Computed values

- LiNaTa₄Te₃ (space group #63): r2SCAN formation energy per atom -0.5 eV/atom
- Be2V2O7 (space group P-1): HSE06 calculated band gap 2.9 eV
- zeta-Ta4C3 (space group R-3m), (0001) surface: r2SCAN work function φ 4.8 eV
- C14 ZrAl2 (space group P63/mmc): r2SCAN RMS Fermi velocity vF,rms 2.79 10⁵ m/s, plasma frequency along the a axis 1.86 eV, plasma frequency ωp along b 1.86 eV, plasma frequency for light polarized along c 2.19 eV
- Co₂GeSi(011) surface (space group #4), nonmagnetic calculation: r2SCAN surface formation energy 1.6 J m-2
- BaGe₄O₉ (space group #30): r2SCAN formation energy per atom -2.1 eV/atom
- KSr2Ni2Ir4Ge2Si2As2 (space group I4/mmm): r2SCAN mass density 8.38 g/cm^3, energy above the convex hull of competing phases 57 meV atom⁻¹, energy of cohesion 5.01 eV/atom, total DOS at the Fermi energy 0.37 per eV per atom
- BeCu₂SiTe₄(100) surface (space group #82): r2SCAN+rVV10 surface formation energy 0.8 J m-2
- As₂O₆Pb (space group #11): HSE06 with spin-orbit coupling where it matters, at 300 K m*_DOS,e (HSE06) 0.78 mₑ
- Mg₉SnTe₂₀Zn₁₀ (space group #82), Hᵢ: the study of a defect (r2SCAN, against HSE06's band edges, with one trapped carrier's self-interaction removed) defect formation energy at mid-gap under the most favorable growth conditions 1.00 eV
- AlOsRu₆Zr₆(101̄0) surface (space group #148): r2SCAN surface formation energy 2.5 J m-2
- Te₂Zr (space group #165): r2SCAN+D4 average volume per atom 33 Å3/atom
- Ge3B7As3N7 (space group P-3): HSE06 calculated smallest valence-to-conduction band separation at the same k-point 2.02 eV, calculated fundamental gap including spin–orbit effects 1.69 eV
- FeCoSi2 (space group P21): revTPSS magnetic moment 0.3 μB/atom
- Au₃Ca₈Si₁₂ (space group #65): r2SCAN bulk modulus K 70 GPa
- IrRhSnTe (space group #31): r2SCAN+rVV10 formation energy per atom -0.3 eV/atom
- Ca9(OH)16Te·H2O (space group Cm): r2SCAN+rVV10 formation energy per atom -1.9 eV/atom
- AlNaTe₂(101) surface (space group #122), against: water: r2SCAN+rVV10 (remark: from the mean of two faces 0.4 eV apart; about 0.4 eV less on a face of like energy) ionization potential (semilocal DFT) 5.69 eV, E_vac − E_CBM (semilocal DFT) 2.86 eV
- TiRhPtAl7 (space group I4mm): r2SCAN average volume per atom 16 Å3/atom
- CoGeSc (space group #139): r2SCAN mass density 6.07 g/cm^3, energy above the convex hull of competing phases 50 meV atom⁻¹, energy of cohesion 4.85 eV/atom, total DOS at the Fermi energy 0.33 per eV per atom
- F₂Mg₃N₂Zn (space group #44): r2SCAN+rVV10 formation energy per atom -1.8 eV/atom
- CrO₄Ta (space group #113): r2SCAN mass density 7.57 g/cm^3, energy above the convex hull of competing phases 11 meV atom⁻¹, energy of cohesion 6.63 eV/atom
- Nb₄Re (space group #87): r2SCAN formation energy per atom -0.2 eV/atom
- Cu3PS4 (space group Pmn21): a fit to the RPA's screening (on r2SCAN's bands) range-separation parameter 1.32 Å⁻¹